Simulation summary

Calculations on BaMgIn₃ (I4̄m2) with MN15-L yield an average DOS within approximately ±0.2 eV of the Fermi level of 0.337 states/eV per atom.
With HSE12, we obtain for IrPt₅ (C2/m) (under 4 GPa) an average DOS within approximately ±0.2 eV of the Fermi level of 0.820 states/eV per atom.
Calculations on SnCdTeSe (P4/mmm) (under 1 GPa) with LDA yield an average DOS within approximately ±0.2 eV of the Fermi level of 0.181 states/eV per atom and an average electron speed at the Fermi level of 7.614 10⁵ m/s.
Calculations on HfZr2PtAu2Al3 (Amm2) (-3% biaxial strain in the (001) plane) with PBEsol yield an average DOS within approximately ±0.2 eV of the Fermi level of 0.363 states/eV per atom, a ΔE vs. the undeformed cell of 27.38 meV/atom and a ⟨σ∥⟩ (tension positive) of -8.122 GPa.
Calculations on 2H-TaS₂ (+1% biaxial (0001) strain at constant perpendicular cell length) with r2SCAN+D3(BJ)-ATM yield an average DOS within approximately ±0.2 eV of the Fermi level of 0.791 states/eV per atom, a ΔE vs. the undeformed cell of 3.574 meV/atom and a ⟨σ∥⟩ (tension positive) of 2.716 GPa.
With rMS-RPBEl, we obtain for PtIn₇ (Fm3̄m) an average DOS within approximately ±0.2 eV of the Fermi level of 0.501 states/eV per atom.
With r2SCAN, we obtain for NiGeOS (P4/nmm) an average DOS within approximately ±0.2 eV of the Fermi level of 0.476 states/eV per atom.
With TM, we obtain for Hf₆HgBi₂ (P6̄2m) (in the Hf₆ZnBi₂ lattice) an average DOS within approximately ±0.2 eV of the Fermi level of 0.528 states/eV per atom.